Computed values

1. reaction ZnH(NH2)(g) + e⁻ → ZnH⁺(g) + NH2(g) + 2e⁻: PBE0-D3(BJ)//ωB97X-D3(BJ) (remark: not checked against measurements) thermochemical threshold Eth(0 K) 11.40 eV
2. InGaZnO4 in a low-density amorphous state at 4.75 g/cm³, O atom (bonded to 2 Ga and 1 Zn; 2.79 Å from the defect) at an O vacancy holding two H (charge 0; as two H on metals; the missing O was bonded to 2 In and 1 Ga; nearest metals Ga at 1.7 Å, In at 2.0 Å, In at 2.4 Å, Ga at 3.3 Å and Zn at 3.8 Å): HSE06 on r²SCAN geometries (remark: such values missed their lab check; a learned potential made the glass; the sign means little, as η is near 1) NQCC C_Q for ¹⁷O 4.73 MHz
3. CO on a free-standing MoS2 monolayer, undissociated, 0.72 molecules/nm²: RPA@PBEsol//r²SCAN+rVV10 (remark: not checked against measurements) adsorption energy E_ads (negative = exothermic) -0.07 eV
4. Si2ON2 (space group Cmc21), K on Si's site: r2SCAN meta-GGA (remark: the spin is unsure) K local moment for q = -1 (PAW sphere) 0.00 μ_B, K local moment for q = -2 (PAW sphere) 0.00 μ_B
5. bulk tetragonal (P42/nmc) HfO2, clamped to the polar phase's lattice in its (100) plane, pseudocubic indices, fourfold axis in the plane along the polar phase's long axis: RPBE on r²SCAN+rVV10 geometries (remark: not checked against measurements) energy relative to the polar phase at that lattice 84 meV per formula unit
6. polar orthorhombic (Pca21) Hf0.5Zr0.5O2 with Ti on 6.25% of the cation sites, (001) film at -1% biaxial strain, one quasi-random Hf15Zr15Ti2O64 cell, lowest unconstrained path found for polarization reversal in 32 formula units: DFT (PBEsol) (remark: not checked against measurements; the path passes a structure below both polar states) polarisation switching barrier 30.3 meV per formula unit
7. clean Si(100)-p(2×2) with buckled dimers, C atom (bonded to O and Mo, and to Si of the surface) of intact adsorbed Mo(CO)6, surface coverage 0.85 nm⁻²: PBEsol ΔSCF on r²SCAN+rVV10 geometries (remark: its lab check passed, but had no case like this; at best metastable, as a reacted form is lower; less sure, as electrons probably drifted into a level that the hole pulls down) carbon 1s ionisation energy referred to the adsorbate-free surface's vacuum level after calibration against a single measured line 290.48 eV
8. gas-phase dissociative electron attachment e⁻ + IrCp(CO)(PMe3) → IrCp(PMe3)⁻ + CO: ωB97M-V//ωB97X-D3(BJ) (remark: not checked against measurements) thermochemical threshold Eth(0 K) 2.32 eV